Calculated properties

* Ni2Ga2Al [P-3m1], (11-20) surface, 4.0 Å film: HISS+SOC (remark: doubtful: it includes the strain energy of another functional's geometry) surface formation energy 1.7 J/m^2
* Ru3Ni(11-20) slab [P-6m2, no. 187], film thickness 6.7 Å: HISS (remark: doubtful: it includes the strain energy of another functional's geometry) surface formation energy 3.4 J/m^2
* LaNi2BiSb(100) slab [P4/nmm, no. 129], film thickness 9.1 Å: r2SCAN meta-GGA surface formation energy 0.7 J/m^2
* Tl2HgSnTe4(100) slab [I-42m, no. 121], film thickness 16.8 Å: HISS+SOC (remark: doubtful: it includes the strain energy of another functional's geometry) surface formation energy 0.1 J/m^2